The (Be$_{\mathrm{Ga}}$ + V$_{\mathrm{As}}$) complex in zincblende GaAs (F$\bar{4}$3m, No. 216) (total magnetic moment 0 μB for q = 0 and 1 μB for q = -1, metastable configuration at q = 0) was studied in HISS + one-dimensional multiphonon theory with HSE06 coupling (remark: one charge is never the lowest (negative U); such values missed their lab check badly, and real capture can be far faster), where its σ$_n$ (direct multiphonon, 300 K, q = 0) equals 2.3e-15 cm².
A N$_{\mathrm{O}}$ center in HfZrO$_4$ (Pc, No. 7) (O site, 2 Hf + 2 Zr neighbours at a mean 2.19 Å, net moment 0 μB at charge +7 and 1 μB at charge +6, metastable form at charge +6) was studied in HISS + one-dimensional multiphonon theory with HSE06 coupling (remark: it has rearranged away from the named sites; one charge is never the lowest (negative U); an unsure charge correction; a lower structure may be missing; from an extrapolated curve; such values missed their lab check badly, and real capture can be far faster), where its σ$_n$ (direct multiphonon, 300 K, q = +7) equals 2e-15 cm².
A C$_{\mathrm{O}}$ center in ferroelectric orthorhombic HfO$_2$ (O site with 4 Hf ligands, mean bond length 2.18 Å, net spin moment 0 μB when the charge is +6 and 1 μB when it is +5, metastable geometry at charge +5) was studied in HISS + one-dimensional multiphonon theory with HSE06 coupling (remark: it has rearranged away from the named sites; one charge is never the lowest (negative U); an unsure charge correction; a lower structure may be missing; from an extrapolated curve; other routes probably dominate; such values missed their lab check badly, and real capture can be far faster), where its σ$_n$ (direct multiphonon, 300 K, q = +6) equals 9.7e-16 cm².
An Ag$_{\mathrm{Ga}}$ center in CuAu-type InGaAs$_2$ (spin state with total moment 1 μB for defect charge -1 and 0 μB for defect charge -2) was studied in HISS + one-dimensional multiphonon theory with HSE06 coupling (remark: other routes probably dominate; such values missed their lab check badly, and real capture can be far faster), where its σ$_n$ (direct multiphonon, 300 K, q = -1) equals 8.9e-21 cm².
The (Be$_{\mathrm{Ga}}$ + Zn$_{\mathrm{Ga}}$) complex in wurtzite GaN (P6$_3$mc, No. 186) (spin state with total moment 1 μB for defect charge +1 and 0 μB for defect charge 0) was studied in HISS + one-dimensional multiphonon theory with HSE06 coupling (remark: one charge is never the lowest (negative U); such values missed their lab check badly, and real capture can be far faster), where its hole capture cross-section σ$_p$ at room temperature via direct multiphonon emission, defect charge q = 0 before capture equals 3.4e-15 cm².
Within r2SCAN + one-dimensional multiphonon theory with HSE06 coupling, the (Ga$_{\mathrm{Al}}$ + V$_{\mathrm{O}}$) complex in alpha-Al$_2$O$_3$ (spin state with total moment 1 μB for defect charge +1 and 0 μB for defect charge 0) (remark: one charge is never the lowest (negative U); such values missed their lab check badly, and real capture can be far faster) is found to have a hole capture cross-section σ$_p$ at room temperature via direct multiphonon emission, defect charge q = 0 before capture of 3.6e-17 cm².
Vanadium at the Si position complexed with a Si vacancy in 4H-SiC (Si(h) and Si(k) sites, total magnetization 1 μ_B (q = 0) and 2 μ_B (q = -1)) was studied in HISS + one-dimensional multiphonon theory with HSE06 coupling (remark: the same atoms are lower as another defect; the spin is unsure; may be a broken-symmetry spin state; other routes probably dominate; such values missed their lab check badly, and real capture can be far faster), where its hole capture cross-section σ$_p$ at room temperature via direct multiphonon emission, defect charge q = -1 before capture equals 1.5e-24 cm².
The (N$_{\mathrm{O}}$ + F$_{\mathrm{i}}$) complex in α-quartz SiO$_2$ (spin state with total moment 1 μB for defect charge -1 and 0 μB for defect charge -2) was studied in HISS + one-dimensional multiphonon theory with HSE06 coupling (remark: it has rearranged away from the named sites; the pair isn't bound at some charges; one vibration describes it poorly; the repulsion is overstated; depends on where the coupling is taken; such values missed their lab check badly, and real capture can be far faster), where its σ$_n$ (direct multiphonon, 300 K, q = -1) equals 4.9e-21 cm².
Zn on Si's site next to interstitial C in diamond cubic Si (Fd-3m) (net spin 0 μB at charge 0 and 1 μB at charge -1, in a metastable form at charge 0) was studied in DD-r2SCAN + one-dimensional multiphonon theory with HSE06 coupling (remark: the same atoms are lower as another defect; from an extrapolated curve; other routes probably dominate; such values missed their lab check badly, and real capture can be far faster), where its hole capture cross-section σ$_p$ at room temperature via direct multiphonon emission, defect charge q = -1 before capture equals 6.4e-22 cm².
Within HSE06 + one-dimensional multiphonon theory, C on Si's site next to a vacancy of N in beta-Si3N4 (P63/m) (on the N site with 3 Si neighbours at a mean 1.74 Å, net spin 0 μB at charge -1 and 1 μB at charge -2, in a metastable form at charge -1) (remark: depends on where the coupling is taken; such values missed their lab check badly, and real capture can be far faster) is found to have a σ$_n$ (direct multiphonon, 300 K, q = -1) of 2.2e-20 cm², a σ$_n$ (direct multiphonon, 150 K, q = -1) of 2.6e-21 cm², a σ$_n$ (direct multiphonon, 450 K, q = -1) of 7.9e-20 cm², a nonradiative electron capture coefficient at room temperature, direct multiphonon emission, for a center initially in charge state -1 of 3e-13 cm³/s and an E$_a$ of the electron capture cross section around 300 K, defect initially in charge state -1 of 0.08 eV.
Within HISS + one-dimensional multiphonon theory with HSE06 coupling, a Ga$_{\mathrm{Mg}}$ center in B1 MgO (spin state with total moment 0 μB for defect charge +1 and 1 μB for defect charge 0) (remark: one charge is never the lowest (negative U); from an extrapolated curve; near or past the s-wave limit, so it only shows fast capture; such values missed their lab check badly, and real capture can be far faster) is found to have a σ$_n$ (direct multiphonon, 300 K, q = +1) of 2.3e-13 cm².
Ba on Zr's site in monoclinic ZrO2 (P21/c) (net spin 2 μB at charge +2 and 1 μB at charge +1) was studied in r2SCAN + one-dimensional multiphonon theory with HSE06 coupling (remark: the same atoms are lower as another defect; one charge would lose its carrier to a band; the host also self-traps holes; from an extrapolated curve; such values missed their lab check badly, and real capture can be far faster), where its hole capture cross-section σ$_p$ at room temperature via direct multiphonon emission, defect charge q = +1 before capture equals 1e-20 cm².
Within HSE06 + one-dimensional multiphonon theory, the (Ag$_{\mathrm{Zn}}$ + V$_{\mathrm{O}}$) complex in wurtzite ZnO (spin state with total moment 0 μB for defect charge +1 and 1 μB for defect charge 0) (remark: one charge is never the lowest (negative U); from an extrapolated curve; near or past the s-wave limit, so it only shows fast capture; such values missed their lab check badly, and real capture can be far faster) is found to have a σ$_n$ (direct multiphonon, 300 K, q = +1) of 1.8e-12 cm², a σ$_n$ (direct multiphonon, 150 K, q = +1) of 3.6e-12 cm², a σ$_n$ (direct multiphonon, 450 K, q = +1) of 1.2e-12 cm², a nonradiative electron capture coefficient at room temperature, direct multiphonon emission, for a center initially in charge state +1 of 4.3e-05 cm³/s and an E$_a$ of the electron capture cross section around 300 K, defect initially in charge state +1 of -0.03 eV.
Within r2SCAN + one-dimensional multiphonon theory with HSE06 coupling, a C$_{\mathrm{O}}$ center in hexagonal La$_2$O$_3$ (total magnetic moment 1 μB for q = +3 and 2 μB for q = +2, metastable configuration at q = +3) (remark: one charge is never the lowest (negative U); the host also self-traps holes; from an extrapolated curve; such values missed their lab check badly, and real capture can be far faster) is found to have a hole capture cross-section σ$_p$ at room temperature via direct multiphonon emission, defect charge q = +2 before capture of 7.3e-19 cm².
An Ag$_{\mathrm{In}}$ center in zincblende InP (spin state with total moment 2 μB for defect charge 0 and 1 μB for defect charge -1) was studied in r2SCAN + one-dimensional multiphonon theory with HSE06 coupling (remark: from an extrapolated curve; other routes probably dominate; such values missed their lab check badly, and real capture can be far faster), where its hole capture cross-section σ$_p$ at room temperature via direct multiphonon emission, defect charge q = -1 before capture equals 1.1e-14 cm².
Within HISS + one-dimensional multiphonon theory with HSE06 coupling, the (Al$_{\mathrm{Ga}}$ + V$_{\mathrm{Zn}}$) complex in monoclinic InGaZnO$_4$ (P2/m, No. 10) (cation-ordered structure, total magnetic moment 1 μB for q = +1 and 0 μB for q = 0) (remark: one charge is never the lowest (negative U); from an extrapolated curve; such values missed their lab check badly, and real capture can be far faster) is found to have a hole capture cross-section σ$_p$ at room temperature via direct multiphonon emission, defect charge q = 0 before capture of 7.1e-15 cm².